First-principles data

r2SCAN run on Cu(111)/bcc Ta(110) CSL heterointerface containing Ag, most stable site, solute coverage 1 per 0.78 nm², surface-cell ratio 14:10, rotation angle 10.2°, Ta strain 3.1% and -2.7% (remark: an idealized interface, with no sites tried inside the Ta) finished: distance between the silver solute and its closest copper neighbor = 2.56 Å, Bader charge of the Ag solute = -0.18 e, atomic volume of the Ag solute (Voronoi) = 12.8 Å^3
r2SCAN run on Ag at the Cu(111)‖3C-SiC(111) coincidence interface, SiC being Si-terminated, most stable site, solute coverage 1 atom per 0.72 nm², 13:9 coincidence cell, 13.9° rotation, SiC strained -1.4% and -1.4% (remark: an idealized interface, with no sites tried inside the SiC) finished: distance between the silver solute and its closest copper neighbor = 2.57 Å, Bader charge of the Ag solute = -0.16 e, Hirshfeld-projected local moment on the Ag impurity atom = 0.00 μB, atomic volume of the Ag solute (Voronoi) = 12.6 Å^3
r2SCAN run on Ag at the Σ3 (112)[1-10] symmetric tilt grain boundary in fcc Cu, most stable site, one solute atom per 0.63 nm² finished: distance between the silver solute and its closest copper neighbor = 2.54 Å, Bader charge of the Ag solute = -0.11 e, atomic volume of the Ag solute (Voronoi) = 13.4 Å^3